Relaxed structures from a DFT study of these cases:
- an O vacancy with added F near the interface of amorphous Al2O3 on bixbyite In2O3(001)
- an O vacancy near the interface of amorphous Al2O3 on bixbyite In2O3(001)

They can include metastable forms and reference structures, such as a clean host or a free molecule. Learned potentials proposed many of the starting structures, and made any amorphous part.

A periodic cell (Al44FIn48O137, charge +1), relaxed in HSE06:
230
Lattice="10.1571 0 0 0 10.1571 0 0 0 26.5713" pbc="T T T"
O 6.627 4.131 0.068
O 3.703 9.642 0.21
F 1.236 1.249 0.423
In 2.629 7.913 0.933
In 0.069 4.865 0.991
In 7.821 2.675 1.133
In 2.837 2.862 1.133
In 7.536 7.723 1.141
In 5.232 0.564 1.167
In 5.272 5.453 1.156
In 0.009 9.725 1.167
O 1.187 6.369 2.012
O 9.205 1.2 2.129
O 6.232 9.098 2.096
O 4.182 4.074 2.217
O 3.943 6.839 2.225
O 1.623 9.153 2.402
O 3.618 1.358 2.483
O 1.363 3.651 2.474
O 8.735 4.111 2.472
O 6.71 6.31 2.495
O 8.971 8.587 2.519
O 6.417 1.741 2.585
In 7.723 0.143 3.349
In 2.619 5.251 3.284
In 9.965 2.682 3.635
In 0.445 7.703 3.636
In 5.471 7.754 3.647
In 4.873 2.677 3.755
In 2.621 0.172 3.961
In 7.75 5.213 4.034
O 3.951 8.724 4.712
O 1.319 1.734 4.779
O 6.404 3.677 4.811
O 1.688 6.358 4.823
O 9.069 6.785 4.791
O 6.727 9.18 4.837
O 8.709 1.281 4.854
O 3.611 4.138 4.869
O 4.052 1.328 5.24
O 9.187 4.028 5.224
O 6.285 6.437 5.206
O 1.214 9.12 5.167
In 0.117 0.502 6.198
In 2.654 2.711 6.218
In 7.754 2.702 6.221
In 5.191 4.903 6.228
In 0.113 5.577 6.221
In 2.634 7.79 6.195
In 7.719 7.775 6.201
In 5.187 9.971 6.202
O 9.148 9.122 7.149
O 6.309 1.364 7.159
O 1.245 4.055 7.194
O 4.06 6.446 7.171
O 6.776 4.133 7.542
O 8.702 6.366 7.542
O 3.612 9.209 7.52
O 1.689 1.283 7.55
O 9.096 1.733 7.623
O 4.005 3.67 7.644
O 1.303 6.822 7.606
O 6.377 8.755 7.601
In 7.728 0.171 8.388
In 2.659 5.254 8.425
In 4.839 7.797 8.741
In 9.927 7.795 8.748
In 0.476 2.707 8.757
In 5.556 2.716 8.768
In 2.657 0.176 9.092
In 7.751 5.254 9.09
O 6.397 6.836 9.828
O 6.78 1.302 9.918
O 4 1.743 9.917
O 9.104 3.676 9.868
O 3.617 6.397 9.947
O 1.313 8.764 9.872
O 8.708 9.221 9.913
O 1.693 4.136 9.969
O 1.241 1.372 10.333
O 6.356 4.078 10.294
O 9.181 6.441 10.315
O 4.07 9.167 10.295
In 5.187 0.543 11.309
In 2.668 2.698 11.337
In 7.781 2.728 11.277
In 0.134 4.896 11.304
In 5.242 5.625 11.279
In 2.672 7.836 11.295
In 7.713 7.802 11.27
In 0.105 10.009 11.289
O 4.121 4.06 12.162
O 6.282 9.156 12.217
O 9.176 1.385 12.375
O 1.233 6.443 12.351
O 6.413 1.826 12.607
O 6.799 6.378 12.606
O 9.087 8.778 12.62
O 1.67 9.212 12.648
O 8.764 4.132 12.653
O 4.024 6.895 12.679
O 3.611 1.332 12.84
O 1.36 3.664 12.754
In 7.671 0.144 13.419
In 2.735 5.287 13.395
In 4.928 2.764 13.825
In 0.388 7.772 13.787
In 10.001 2.742 13.933
In 5.515 7.758 13.928
In 7.894 5.326 14.163
In 2.546 0.086 14.272
O 3.885 4.3 14.818
O 8.942 6.988 14.886
O 6.989 8.961 14.863
O 4.165 9.104 14.979
O 1.073 1.431 15.122
O 6.744 3.597 15.06
O 8.688 1.128 15.193
O 5.809 1.293 15.173
O 6.143 6.169 15.273
O 2.142 6.28 15.26
O 9.381 4.161 15.383
O 1.104 8.921 15.428
Al 7.273 2.03 15.768
Al 7.995 8.072 15.937
Al 4.777 0.209 16.058
Al 10.147 0.185 16.118
Al 6.031 4.731 16.241
O 3.353 1.21 16.329
Al 3.106 4.953 16.291
O 1.657 3.892 16.472
Al 1.715 7.312 16.669
Al 1.911 2.108 16.783
Al 0.098 4.768 16.778
O 9.13 9.057 16.925
O 4.654 4.092 17.16
O 0.181 6.5 17.258
O 7.485 4.865 17.389
O 7.052 7.612 17.362
O 7.345 2.102 17.531
O 5.663 9.977 17.503
O 0.62 1.093 17.583
O 3.043 6.208 17.601
O 1.452 8.534 17.994
Al 9.85 8.121 18.339
Al 8.049 3.479 18.433
O 9.825 3.959 18.423
Al 7.461 6.291 18.402
Al 5.889 8.443 18.459
O 2.423 2.808 18.567
Al 4.155 3.202 18.592
Al 6.558 0.867 18.682
O 4.216 8.172 18.927
Al 0.767 0.708 19.331
O 5.018 1.795 19.34
Al 3.837 6.364 19.269
O 5.941 6.456 19.258
Al 2.613 8.724 19.286
O 8.775 6.943 19.437
Al 1.125 3.573 19.536
O 6.85 9.425 19.56
O 9.764 9.506 19.65
O 6.941 3.923 19.717
O 4.206 4.531 19.736
O 2.474 0.251 19.763
O 7.751 1.458 19.972
O 2.232 7.191 20.082
O 0.322 2.179 20.31
Al 5.897 5.23 20.608
Al 4.029 0.976 20.727
Al 8.239 9.874 20.657
O 1.852 4.646 20.8
Al 6.612 2.56 20.908
Al 8.496 6.792 21.237
O 4.374 6.225 21.264
Al 1.551 6.314 21.417
O 3.186 2.353 21.577
Al 3.642 4.153 21.576
O 5.681 1.18 21.67
O 7.23 5.715 21.729
O 3.846 9.377 21.652
Al 9.438 2.255 21.79
O 5.488 3.88 21.803
O 7.885 8.382 21.788
O 10.001 6.089 21.931
O 9.11 0.536 22.102
O 7.907 3.033 22.069
Al 4.053 7.658 22.187
O 1.485 0.718 22.623
O 2.376 7.28 22.713
O 0.348 3.241 22.925
Al 2.053 2.518 23.044
Al 2.956 10.014 23.023
Al 6.941 4.248 23.056
O 2.898 4.181 23.335
Al 0.047 0.015 23.419
Al 5.831 1.16 23.413
Al 9.979 4.951 23.392
Al 6.995 8.304 23.353
O 5.265 7.734 23.507
O 4.213 0.764 23.9
O 0.079 8.487 23.924
O 6.972 10.011 23.994
O 6.202 2.712 24.131
O 8.422 4.713 24.111
O 6.035 5.274 24.257
O 7.926 7.317 24.446
Al 1.727 7.679 24.441
O 0.929 5.844 24.467
O 2.498 9.305 24.516
O 9.586 0.99 24.847
O 2.033 1.892 24.766
Al 4.928 6.506 24.898
Al 2.54 4.969 24.994
O 3.162 6.767 25.241
Al 7.49 5.707 25.321
Al 7.979 0.36 25.39
Al 3.276 0.617 25.434
Al 9.43 7.734 25.396
Al 5.382 3.39 25.534
Al 0.535 2.323 25.653
O 4.18 4.689 25.828
O 1.658 3.949 26.24
O 4.291 2.038 26.317
O 6.055 6.828 26.287
O 0.894 8.064 26.274
O 8.596 9.104 26.326
O 6.952 1.147 26.518
O 9.434 3.198 26.487
O 8.809 6.315 26.541

A periodic cell (Al44In48O138), relaxed in r2SCAN:
230
Lattice="10.1571 0 0 0 10.1571 0 0 0 26.5713" pbc="T T T"
O 6.629 4.104 0.049
O 3.779 9.556 0.177
O 1.494 1.093 0.252
In 2.668 7.87 0.899
In 0.107 4.881 0.953
In 5.244 0.541 1.137
In 7.861 2.675 1.105
In 7.581 7.724 1.13
In 0.158 9.806 1.104
In 2.719 2.748 1.183
In 5.282 5.419 1.152
O 1.219 6.373 2.014
O 9.251 1.225 2.115
O 6.267 9.09 2.091
O 4.17 4.025 2.188
O 3.978 6.81 2.245
O 8.752 4.125 2.444
O 1.695 9.108 2.422
O 3.661 1.303 2.517
O 6.739 6.301 2.484
O 9.043 8.624 2.467
O 6.455 1.733 2.562
O 1.354 3.645 2.551
In 7.769 0.126 3.305
In 2.647 5.237 3.266
In 9.968 2.675 3.634
In 0.473 7.7 3.599
In 5.491 7.739 3.624
In 4.896 2.656 3.724
In 2.646 0.139 3.966
In 7.77 5.205 4.009
O 3.985 8.702 4.732
O 1.333 1.711 4.788
O 6.422 3.661 4.799
O 1.711 6.34 4.829
O 9.09 6.787 4.772
O 6.762 9.174 4.825
O 8.718 1.262 4.855
O 3.634 4.128 4.869
O 9.195 4.019 5.226
O 6.303 6.425 5.204
O 1.228 9.098 5.184
O 4.076 1.32 5.257
In 0.132 0.488 6.19
In 2.67 2.697 6.202
In 7.763 2.686 6.207
In 5.205 4.888 6.21
In 0.135 5.571 6.198
In 2.65 7.77 6.189
In 7.739 7.767 6.179
In 5.21 9.952 6.187
O 6.319 1.351 7.165
O 1.254 4.043 7.189
O 4.081 6.43 7.175
O 9.164 9.111 7.156
O 6.787 4.119 7.541
O 8.716 6.354 7.535
O 3.625 9.196 7.527
O 1.701 1.274 7.557
O 9.102 1.723 7.627
O 4.012 3.655 7.65
O 1.32 6.809 7.618
O 6.396 8.737 7.602
In 7.739 0.159 8.385
In 2.671 5.239 8.419
In 0.486 2.697 8.748
In 4.85 7.787 8.735
In 9.937 7.782 8.742
In 5.563 2.701 8.761
In 2.667 0.165 9.088
In 7.758 5.245 9.079
O 6.406 6.829 9.832
O 6.787 1.283 9.93
O 4.005 1.737 9.921
O 9.11 3.665 9.866
O 1.318 8.754 9.876
O 8.712 9.212 9.925
O 1.704 4.127 9.975
O 3.624 6.382 9.955
O 1.243 1.363 10.342
O 6.36 4.067 10.298
O 9.185 6.434 10.32
O 4.08 9.154 10.304
In 5.188 0.535 11.315
In 2.669 2.686 11.339
In 7.785 2.716 11.274
In 0.135 4.884 11.301
In 5.246 5.616 11.279
In 2.674 7.825 11.293
In 7.72 7.793 11.276
In 0.11 9.996 11.295
O 4.128 4.047 12.168
O 6.276 9.14 12.23
O 1.23 6.435 12.342
O 9.182 1.377 12.379
O 6.417 1.822 12.619
O 6.8 6.371 12.617
O 9.09 8.765 12.64
O 8.758 4.124 12.657
O 4.023 6.888 12.686
O 1.676 9.201 12.658
O 3.611 1.322 12.848
O 1.359 3.655 12.762
In 7.673 0.139 13.424
In 2.729 5.281 13.393
In 4.927 2.766 13.835
In 0.402 7.751 13.806
In 9.991 2.742 13.941
In 5.506 7.758 13.938
In 7.886 5.324 14.171
In 2.539 0.09 14.282
O 3.867 4.299 14.827
O 8.935 6.99 14.905
O 6.979 8.969 14.879
O 4.148 9.086 15.006
O 1.069 1.444 15.131
O 6.732 3.593 15.07
O 8.683 1.133 15.2
O 5.797 1.28 15.179
O 2.126 6.306 15.249
O 6.117 6.165 15.28
O 9.369 4.173 15.388
O 1.098 8.935 15.442
Al 7.259 2.022 15.776
Al 7.996 8.087 15.949
Al 4.763 0.202 16.075
Al 10.138 0.198 16.127
O 3.342 1.213 16.341
Al 6.026 4.732 16.258
Al 3.097 4.965 16.297
O 1.644 3.911 16.468
Al 1.715 7.34 16.671
Al 1.903 2.126 16.796
Al 0.084 4.785 16.785
O 9.123 9.074 16.936
O 4.643 4.091 17.164
O 0.18 6.518 17.26
O 7.484 4.867 17.39
O 7.05 7.615 17.358
O 7.33 2.098 17.536
O 5.652 9.966 17.512
O 0.602 1.113 17.587
O 3.034 6.228 17.599
O 1.447 8.561 17.993
Al 8.035 3.474 18.446
O 9.808 3.974 18.421
Al 7.469 6.297 18.402
Al 9.849 8.131 18.353
Al 5.878 8.423 18.476
O 2.411 2.828 18.562
Al 4.146 3.213 18.609
Al 6.535 0.863 18.694
O 4.196 8.189 18.942
O 5.945 6.48 19.247
Al 0.745 0.723 19.338
Al 3.802 6.385 19.292
Al 2.594 8.75 19.299
O 5.002 1.799 19.353
O 8.778 6.956 19.436
Al 1.109 3.594 19.54
O 6.835 9.421 19.569
O 6.908 3.921 19.709
O 4.195 4.561 19.731
O 9.748 9.515 19.652
O 2.456 0.278 19.76
O 7.719 1.463 19.983
O 2.192 7.222 20.09
O 0.291 2.194 20.288
Al 5.892 5.254 20.605
Al 8.218 9.876 20.67
Al 3.993 0.985 20.755
O 1.839 4.688 20.766
Al 6.565 2.563 20.923
O 4.368 6.284 21.238
Al 8.494 6.808 21.244
Al 1.537 6.338 21.441
O 3.158 2.399 21.543
Al 3.633 4.192 21.576
O 5.63 1.195 21.706
O 7.238 5.715 21.7
O 3.807 9.42 21.693
Al 9.398 2.265 21.772
O 5.465 3.907 21.796
O 7.861 8.389 21.79
O 9.991 6.114 21.94
O 9.098 0.537 22.081
O 7.864 3.025 22.071
Al 4.037 7.696 22.206
O 1.472 0.745 22.598
O 2.369 7.306 22.733
O 0.316 3.292 22.817
Al 2.004 2.593 22.982
Al 6.923 4.246 23.069
Al 2.936 10.066 23.096
O 2.869 4.271 23.279
Al 9.969 4.955 23.394
Al 6.966 8.307 23.361
Al 0.049 10.147 23.381
Al 5.761 1.156 23.464
O 5.235 7.762 23.522
O 0.049 8.462 23.887
O 4.16 0.775 24.013
O 6.942 10.015 23.987
O 6.155 2.731 24.131
O 8.42 4.695 24.115
O 6.075 5.356 24.183
O 7.92 7.329 24.441
O 0.921 5.839 24.462
Al 1.701 7.689 24.464
O 2.357 9.373 24.557
O 2.009 2.082 24.678
O 9.567 0.954 24.795
Al 4.917 6.475 24.908
Al 2.542 4.985 25.011
Al 7.483 5.718 25.301
O 3.154 6.804 25.266
Al 7.97 0.337 25.374
Al 9.423 7.737 25.389
Al 3.07 0.652 25.581
Al 5.347 3.315 25.584
Al 0.541 2.146 25.672
O 4.244 4.722 25.72
O 6.065 6.811 26.291
O 0.886 8.015 26.256
O 8.61 9.111 26.317
O 4.254 2.04 26.369
O 1.771 4.13 26.39
O 6.95 1.169 26.479
O 9.518 3.152 26.468
O 8.812 6.3 26.523
